PBEsol0 predicts that YInCl6 in C2/m has a photon energy at which the absorption coefficient reaches 10 μm⁻¹ of 6.090 eV, a 589 nm reflectivity of 7.491 %, a n(589 nm) of 1.754, an imaginary part of the refractive index at 589 nm of 0.000, a n(193 nm) of 2.160 and an imaginary part of the refractive index at 193 nm of 0.303. DFT (PBEsol) gives LaCu2BiO2Se2 in No. 35 (lattice fixed to that of LaCu2BiO2Te2) a photon energy at which the absorption coefficient reaches 10 μm⁻¹ of 1.317 eV, a 589 nm reflectivity of 35.74 %, a n(589 nm) of 3.453, an imaginary part of the refractive index at 589 nm of 1.290, a n(193 nm) of 1.734 and an imaginary part of the refractive index at 193 nm of 1.894. r2SCAN meta-GGA gives ZnHF in No. 31 a photon energy at which the absorption coefficient reaches 10 μm⁻¹ of 3.714 eV, a 589 nm reflectivity of 12.31 %, a n(589 nm) of 2.081, an imaginary part of the refractive index at 589 nm of 0.000, a n(193 nm) of 1.673 and an imaginary part of the refractive index at 193 nm of 0.727. HSE06+D3 gives Zr2PtS6 in No. 162 ((0001) biaxial strain, ε = -1%) a photon energy at which the absorption coefficient reaches 10 μm⁻¹ of 2.284 eV, a 589 nm reflectivity of 32.77 %, a n(589 nm) of 3.677, an imaginary part of the refractive index at 589 nm of 0.048, a n(193 nm) of 2.083 and an imaginary part of the refractive index at 193 nm of 1.738. HSE06 hybrid DFT gives HfRuFeGe in No. 216 (lattice fixed to that of TiRuFeGe) a photon energy at which the absorption coefficient reaches 10 μm⁻¹ of 1.992 eV, a 589 nm reflectivity of 48.16 %, a n(589 nm) of 5.455, an imaginary part of the refractive index at 589 nm of 0.650, a n(193 nm) of 2.500 and an imaginary part of the refractive index at 193 nm of 3.034. HSE06+D3 predicts that C2N2Te in No. 64 has a photon energy at which the absorption coefficient reaches 10 μm⁻¹ of 5.096 eV, a 589 nm reflectivity of 7.818 %, a n(589 nm) of 1.776, an imaginary part of the refractive index at 589 nm of 0.000, a n(193 nm) of 1.984 and an imaginary part of the refractive index at 193 nm of 0.561. r2SCAN meta-GGA predicts that chalcopyrite CuBSe2 has a photon energy at which the absorption coefficient reaches 10 μm⁻¹ of 2.713 eV, a 589 nm reflectivity of 29.86 %, a n(589 nm) of 3.410, an imaginary part of the refractive index at 589 nm of 0.002, a n(193 nm) of 2.717 and an imaginary part of the refractive index at 193 nm of 1.726. DD-r²SCANH gives Cu2BiSbS2Cl4 in No. 38 a photon energy at which the absorption coefficient reaches 10 μm⁻¹ of 2.293 eV, a 589 nm reflectivity of 26.98 %, a n(589 nm) of 3.131, an imaginary part of the refractive index at 589 nm of 0.297, a n(193 nm) of 2.404 and an imaginary part of the refractive index at 193 nm of 2.093.